With r²SCAN, we obtain for calcium diffusing by the vacancy mechanism in OsAl (Pm-3m, #221) (on Os's site, paired with a vacancy of Os) (remark: not checked against measurements; an upper bound; activation energies built on it missed their lab check) an activation energy for migration in three dimensions of 2.93 eV and a maximum saddle-point energy of the dopant-moving jumps, with the lowest dopant–vacancy pair as zero of 0.74 eV. With RPBE, we obtain for Ag migration by the vacancy mechanism in Ni (Fm-3m) (path: the lowest for long-range travel, on Ni's site, paired with a vacancy of Ni) a migration energy ΔE$_{m}$ of 1.11 eV. With PBEsol on r2SCAN geometries, we obtain for Ga$_\text{i}$ migration in IrSi (iridium monosilicide) (Pnma, #62) (axes b < a < c) (remark: not checked against measurements) a diffusion barrier along [010] of 0.55 eV, a migration barrier within the (100) plane of 1.17 eV, an activation energy for migration in three dimensions of 1.42 eV, a dissolution energy of Ga at the rate-limiting saddle point (reference: bulk gallium) of 2.60 eV, an energy of the true interstitial relative to the lowest-energy configuration, in which it occupies a host site of 0.34 eV and a migration barrier for purely interstitial diffusion, without occupying a host lattice site of 1.54 eV. Calculations on Be migration by the vacancy mechanism in CaF2 (Fm-3m) (path: the lowest for long-range travel, on Ca's site, paired with a vacancy of Ca, charge -2) with r²SCAN (remark: not checked against measurements) yield a migration energy ΔE$_{m}$ of 1.70 eV, a volume of migration, defined as +∂E$_{m}$/∂p of 8.5 Å3, a strain derivative of the migration barrier for biaxial strain in the (001) plane (tensile positive), minimum over orientations of -169 meV/%, a biaxial strain sensitivity of the activation energy for migration, (001) plane, tension positive, signed maximum over orientations of 36 meV/%, a (∂E$_{m}$/∂ε)_min over orientations, uniaxial stress along [110], tension positive of -73 meV/% and a largest (most positive) strain coefficient of the migration energy among orientations, under uniaxial tension along [110] of 65 meV/%.